Simulation summary

When Ar segregated at the Σ5 (310)[001] symmetric tilt grain boundary in bcc Mo (0.78 nm² per solute atom) is calculated with r²SCAN (remark: only its sign was checked against measurements), the effect of solute on work of separation, per solute atom, Rice-Wang (positive = cohesion-enhancing, negative = embrittling), ground-state solute site on either fracture surface is -6.79 eV and the segregation-induced change in ideal work of fracture per unit area, solute at its most stable site on either fracture surface is -1.39 J m⁻².
When the reaction Si2H6* → 2 SiH3* on Ir(111) precovered with 2.5 Me-amd per nm² (1.61 nm² cell, Me-amd: N,N'-dimethylacetamidinate) is calculated with harmonic transition-state theory on rev-vdW-DF2 (remark: this method missed its lab check on clean surfaces' barriers; the path may rise further; any barrier to entering the layer is left out; only an estimate, as no saddle converged), the log10 of the reactive sticking coefficient at 300 °C, neglecting site blocking by the layer is -5.4.
We ran r²SCAN on an O atom (bonded to 2 Ga and 1 Zn; 3.30 Å from the defect) at interstitial H (charge +1; as a hydroxyl; nearest metals Zn at 2.3 Å, Ga at 2.3 Å, Zn at 2.4 Å, Ga at 2.6 Å and Ga at 2.6 Å) in gallium zinc oxide (amorphous, 1 Ga per 1 Zn) (remark: such values missed their lab check; a learned potential made the glass) and found that its ¹⁷O quadrupolar coupling constant C_Q is 3.97 MHz and its quadrupolar asymmetry parameter ηQ is 0.59.
We ran r²SCAN on r²SCAN+rVV10 geometries on a surface Hf atom (bonded to 3 O and 4 F, and to O of the adsorbate; 2.1 Å below the adsorbate-free surface's top heavy atom) beside intact adsorbed EtCOOH on fluorinated m-HfO2(-111) slab with 18.3 F atoms per nm² of surface (coverage 0.76 × 10¹⁴ cm⁻²) (remark: the surface is metastable, as it has a lower form; a bond of the surface opens) and found that its ground-state Bader charge of Hf is 2.75 e and its Bader charge on core-ionised Hf, counting the hole's positive charge is 2.92 e.
We ran PBEsol on r²SCAN+rVV10 geometries on a free-standing (001) film of 6 cation layers cut from monoclinic (P21/c) Hf0.5Zr0.5O2 (Hf and Zr in alternate planes, 2×1 cell, bare, doped with 1 Zn for Hf and 1 O vacancy per 53 Å² cell, dopants in the outermost cation layer at the face with the lower vacuum level before doping) (remark: not checked against measurements) and found that its solution energy, taking up wurtzite ZnO and giving off monoclinic HfO2 is -0.331 eV per Zn and its doping-induced change in the work function difference between faces (initially higher vacuum-level face minus initially lower) is 0.06 eV.
We ran harmonic transition-state theory on optB88-vdW//rev-vdW-DF2 on AlH(CH3)F* → AlH(CH3)* + F* on Al/Ru-terminated RuAl(110) (remark: the same calculation in rev-vdW-DF2 missed its lab check on barriers) and found that its decadic logarithm of the forward rate coefficient in s⁻¹ at 200 °C is 8.2, its decadic logarithm of the forward rate coefficient in s⁻¹ at 300 °C is 9.3, its decadic logarithm of the forward rate coefficient in s⁻¹ at 400 °C is 10.0, its log10 of the reverse rate constant in s⁻¹ at 300 °C, per site at unit coverages is 13.1 and its log10 of the fraction of gas-phase collisions with the surface that lead to reaction at 300 °C is 0.0.
We ran LAK + Boltzmann transport on fluorite PtAl2(110) under a thin melt-quenched TiN layer (45 atoms/nm² layer, averaged over 2 samples, 148 Å² surface cell) (remark: the same calculation in r2SCAN missed its lab check on pure metals; a learned potential made the layer; so thin a layer can crystallize, which makes the result depend on the cell) and found that its drift-momentum loss fraction 1 − p on electron scattering (specular = 0) is 0.877, its excess resistivity × film thickness per surface, thick-film limit, mean over current directions is 12.78 μΩ cm nm, its resistivity increase due to surface scattering times film thickness, per surface, for thick films carrying current along [1-10] is 12.16 μΩ cm nm and its resistivity increase due to surface scattering times film thickness, per surface, for thick films carrying current along [001] is 13.40 μΩ cm nm.
We ran rev-vdW-DF2 on an ordered monolayer of the carboxylic acid C13H23F3O2 (R-COOH → RCOO* + ½ H2, R = 12,12,12-trifluorododecyl) on clean nickel (111) surface (1-molecule cell, 4.81 molecules/nm²) (remark: not checked against measurements; uncertain by about 0.2 μB) and found that its change in slab spin moment due to the molecular overlayer (ferromagnetic state) is 0.2 μB per molecule.
We ran PBEsol on rescaled r²SCAN geometries on Cl at a vacancy trap on the C sublattice of vanadium aluminium carbide (P63/mmc) (Cl neighboring 6 V, incl. C vacancy formation, μ_Cl from Cl2(g), μ_C from pure C) (remark: not checked against measurements) and found that its solution energy E_sol excluding zero-point energy is 3.33 eV and its E_sol incl. r2SCAN ZPE is 3.39 eV.
We ran r²SCAN+rVV10 on decohesion between adjacent (10-10) planes in hafnium(IV) selenide (P-3m1) (1T stacking) (remark: this method missed its lab check; leaves out plastic flow and lattice trapping) and found that its mode I critical stress intensity factor from the Griffith criterion, minimized over crack-front directions is 0.313 MPa m^0.5 and its highest mode-I Griffith critical stress intensity KG among all crack-front directions is 0.427 MPa m^0.5.
We ran r²SCAN+rVV10 on the reaction O-TiCl3* + H2O → O-TiCl2(OH)* + HCl (co-reactant's ligand exchange; following O-H* + TiCl4 → O-TiCl3* + HCl; the grafted Ti is bonded to two O and one OH of the surface) on hydroxylated m-ZrO2(001) surface with 7.5 nm⁻² of bridging OH (1.07 nm² surface cell) and found that its μ_after − μ_before for the surface in this step (per cell, outward component, without any gaseous product) is 0.25 e Å.
We ran LAK on r²SCAN geometries on a Ga atom (with a share of the trapped electrons; neighbours O at 1.85, 1.91 and 2.02 Å; nearest metal In at 2.67 Å; 1.52 Å from the defect) at an O vacancy (charge 0; the missing O was bonded to 1 In, 1 Ga and 1 Zn; nearest metals Ga at 1.5 Å, In at 1.6 Å, Zn at 2.2 Å, Ga at 3.3 Å and Ga at 3.6 Å) in amorphous mixed oxide of indium, gallium and zinc in the atomic proportions 1:4:1 (remark: such values missed their lab check; a learned potential made the glass) and found that its C_Q(⁷¹Ga) is 28.8 MHz and its quadrupolar asymmetry parameter ηQ is 0.83.